Computed values

compound  case  method  remark  result
bare monoclinic-phase HfO<sub>2</sub> (-111) substrate  surface Hf atom (bonded to 6 O, and to O of the adsorbate; 1.3 Å below the adsorbate-free surface's top heavy atom) beside the adsorbed product of the step MoO2Cl2 → MoO2Cl* + Cl*, adsorbed at an areal density of 0.76/nm²  HSE06 ΔSCF on r2SCAN+rVV10 geometries  its lab check passed, but had no case like this; its calibration, in a metal, may not carry over; the product may have lower forms; less sure for a transition metal in a compound  Hf 4f7/2 core ionization energy (relative to the vacuum level of the surface with no adsorbate, calibrated using one experimental peak) 21.79 eV
2H-molybdenum disulfide  interstitial N (N<sub>i</sub>), using elemental reference phases for the atomic chemical potentials  HSE06  a lower state may be missing; not checked against measurements  E<sub>form</sub> (E<sub>F</sub> at midgap) 3.10 eV; equilibrium charge state for a mid-gap Fermi level -1 e; formation energy in the 0 charge state with the Fermi level at the valence band maximum 3.14 eV; formation energy in the -1 charge state with the Fermi level at the valence band maximum 3.83 eV
atomic Al adsorbed on Al/Sc-terminated Al3Sc(111) precovered with 16.4 Al per nm²  surface cell area 1.16 nm²  RPBE//rev-vdW-DF2  the same calculation in rev-vdW-DF2 missed its lab check on clean surfaces; the surface itself rearranges; the layer rearranges into a lower form than its reference; an adsorbed state may be short-lived  formation energy relative to the Al bulk phase 0.27 eV; ΔΔE_ads vs. clean surface (positive = weaker binding) 0.17 eV
free-standing 2H-WSe<sub>2</sub> monolayer with Ti at the W site  -  HSE06  such values missed their lab check  (0/+) donor level above the valence band -0.08 eV; donor ionization energy (0/+) 2.16 eV; CTL (+1/0) w.r.t. vacuum -5.56 eV; acceptor ionization energy (-/0) 0.76 eV; (-/0) acceptor level below the conduction band 1.32 eV; CTL (0/-1) w.r.t. vacuum -4.72 eV
the reaction CH3C(CH2)CH3* → CH3CCH3* + CH2* on Si-terminated tetragonal WSi2(112)  -  optB88-vdW//rev-vdW-DF2  not checked against measurements; the surface itself rearranges  reaction energy E<sub>rxn</sub>, non-interacting separate adsorbates 0.34 eV
a free-standing (111) film of 5 cation layers cut from polar orthorhombic (Pca21) Hf0.5Zr0.5O2  polar axis c, Hf and Zr in alternate planes, at +1.5% biaxial strain, with 1 × (OH⁻ added on the positive face and H⁺ added on the negative face) per 47 Å² cell  one-shot HSE06 on r2SCAN+rVV10 orbitals and geometries  this method missed its lab check; sensitive to the arrangement of H; the k-mesh can miss a band edge  bulk-referenced ionization potential of the positively polarized surface 7.73 eV; ionization energy from the bulk VBM at the negative polar surface 7.04 eV
Al(111) + 29.0 F/nm² (adsorbed on the bare surface)  reaction 1/2 F2(g) → F(surface), 0.83 nm² surface cell  RPBE//r2SCAN+rVV10  r2SCAN+rVV10 missed its lab check; a rebuilt layer, which a real surface needn't reach  ΔE<sub>r</sub> averaged over coverage from 0 to this value -4.34 eV; mean reaction energy between 21.8 nm⁻² and this coverage -4.82 eV
unmodified TiN (100) surface  ordered monolayer of the phosphonic acid C2H7O3P (R-PO(OH)2 → RPO3H* + ½ H2, R = ethyl), surface density 4.48 molecules per nm², 2 in each cell  r2SCAN+rVV10 on rev-vdW-DF2 geometries  not checked against measurements  monolayer formation energy per molecule from the uncoated substrate and the vapor (negative values favorable) -3.51 eV; substrate work function before coating 2.78 eV
Mo(HBr)(NH<sub>2</sub>)* → Mo(NH<sub>2</sub>)* + HBr* on the Mo/N-terminated β-Mo<sub>2</sub>N(001) surface  -  harmonic transition-state theory on r2SCAN+rVV10//rev-vdW-DF2  the same calculation in rev-vdW-DF2 missed its lab check on barriers  log10 of the forward rate constant in s⁻¹ at 200 °C 8.6; log10 of the forward rate constant in s⁻¹ at 300 °C 9.4; log10 of the forward rate constant in s⁻¹ at 400 °C 9.9; log₁₀(k_−1/s⁻¹), reverse step, per site with θ = 1 for each reacting adsorbate, T = 300 °C 9.5
stack of α-In2Se3-type Ga2Se3 (fourfold side down), α-In2Se3-type Ga2Se3 (fourfold side up) and α-In2Se3-type Ga2Se3 (fourfold side down) (bottom to top) in AbBcA BaCcB CaAbC stacking  anion positions in capital letters, lowest atomic plane first  rev-vdW-DF2  not checked against measurements  interplanar spacing across the van der Waals gap between layers 1 and 2 from the bottom 3.092 angstrom; interplanar spacing across the van der Waals gap between layers 2 and 3 from the bottom 3.216 angstrom
the aqueous cleavage of the Si-Si bond of Si(OH)F2-SiH3 (a cluster model of silicon) by OH⁻  3 further explicit waters, etchant at 1 mol/L, associative path  ωB97M-V/SMD//B3LYP-D4  this method missed its lab check  ΔG of the reactant complex vs. separated reactants (25 °C) -32.0 kJ mol⁻¹; Gibbs free energy of the first transition state (Si-O bond formation and 2 H transfers) relative to the separated reactants at 25 °C 18.6 kJ mol⁻¹; ΔG(separated reactants → intermediate adduct) at 25 °C -51.9 kJ mol⁻¹; ΔG(TS2) vs. separated reactants (Si-Si breaks, H transfer, 25 °C) -2.5 kJ mol⁻¹; ΔG of the product complex vs. separated reactants (25 °C) -167.2 kJ mol⁻¹
threefold-coordinated N with a dangling bond (bonded to two Ga and one Al) near Si<sub>3</sub>N<sub>4</sub>/Al<sub>0.25</sub>Ga<sub>0.75</sub>N interfaces on polar Al<sub>0.25</sub>Ga<sub>0.75</sub>N faces  1.0 Å into the Al0.25Ga0.75N from interface 2, the N face, (000-1), of Al0.25Ga0.75N against Si3N4, total charge 0, reaction: N• + H2 → N-H + H  HISS  one path at one site in one model; the dangling bond's spin starts on another atom; the bonds that change differ from those named; the released atom ends up bonded, not free; an end point may not be fully relaxed; more than one step, with one saddle converged; the path dips below its end; not checked against measurements  E<sub>TS</sub> − E<sub>FS</sub> 0.67 eV
wurtzite AlN with 33.3% Sc on the cation sublattice  single-domain (0001) epitaxial film, 0% biaxial strain, alloy modeled by one Al<sub>32</sub>Sc<sub>16</sub>N<sub>48</sub> SQS  r2SCAN+rVV10  not checked against measurements  elastic constant C<sub>11</sub> 314 GPa; elastic constant C<sub>12</sub> 152 GPa; elastic constant C<sub>13</sub> 135 GPa; elastic constant C<sub>33</sub> 209 GPa; elastic constant C<sub>44</sub> 103 GPa
bare ruthenium(0001)  reaction Hf(NMe2)4 → C8H23HfN4* + H* (by C-H scission; Hf(NMe2)4 = tetrakis(dimethylamido)hafnium) at a full inhibitor layer of trimethoxy(propyl)silane (bound by Si(nPr)(OMe)3 → SiC6H15O3* + ½ H2; 1.9 per nm²), less one molecule per cell,, 1.57 nm² surface unit cell, gas-phase pressure of 10 Pa  transition-state theory on optB88-vdW//r2SCAN+rVV10  not checked against measurements; an unconfirmed saddle; with estimated vibrations  Arrhenius activation energy referenced to the adsorbed state at 250 °C 0.32 eV; base-10 logarithm of the unimolecular rate constant from the adsorbed state in s⁻¹ at 250 °C 10.0; base-10 logarithm of the reverse rate coefficient in s⁻¹ at 250 °C 5.5; log10 γ (γ = reaction probability per collision) at 250 °C 0.0
wurtzite GaN with B on 4.17% of the cation sites  stress-free, one quasi-random Ga46B2N48 cell  r²SCAN  not checked against measurements  lattice constant a 3.158 angstrom; cell length c 5.144 angstrom
wurtzite GaN with Sc on 33.3% of the cation sites  stress-free, one quasi-random Ga32Sc16N48 cell  PBEsol  the same calculation in HSE06 missed its lab check  calculated VBM–CBM gap (counting any defect levels) 2.5 eV